Simulation summary

r2SCAN on HSE06 geometries gives the complex formed by Ti on the Al site and Y on the Al site in AlN (aluminium nitride) (charge 0, spin 1/2, about Cs symmetry, nucleus: Ti with 4 N at 1.96 to 2.05 Å, part of the defect and with the most spin) (remark: not checked against measurements) a quadrupole coupling eQVzz/h of ⁴⁷Ti of -23.9 MHz. r2SCAN on HSE06 geometries gives the complex formed by Ti on the Hf site and the O self-interstitial in polar orthorhombic hafnium(IV) oxide (space group Pca21) (charge -1, spin 1/2, about C1 symmetry, nucleus: Ti with 7 O at 1.86 to 2.44 Å, part of the defect, 2.96 Å from the atom with the most spin) (remark: not checked against measurements; this charge is never the stable one; the electron may be partly the host's own) a quadrupole coupling eQVzz/h of ⁴⁷Ti of 40.3 MHz.